DFT results

triclinic Sn2SiGeS4Se4 (P1)
functional: BEEF-vdW
remark: doubtful: it includes the strain energy of another functional's geometry
E_mix (ref. SnGeS2Se2 and SnSiS2Se2, both Cm): -0.315 meV per atom